{"compound": "SiH2F2 adsorbed on Si-terminated CoSi2(111)", "method": "r2SCAN+rVV10//rev-vdW-DF2", "remark": "the same calculation in rev-vdW-DF2 missed its lab check on binding energies", "harmonic-oscillator adsorption free energy at 10 Pa, 200 °C [eV]": 0.85, "harmonic-oscillator adsorption free energy at 10 Pa, 300 °C [eV]": 1.06, "harmonic-oscillator adsorption free energy at 10 Pa, 400 °C [eV]": 1.27}
{"compound": "GeF₂(NH₂)⁻ + NH₂ channel of dissociative attachment to GeF₂(NH₂)₂ in the gas phase", "method": "B2GP-PLYP-D3(BJ)//ωB97X-D3(BJ)", "remark": "not checked against measurements", "reaction threshold energy from thermochemistry at 0 K [eV]": 1.04}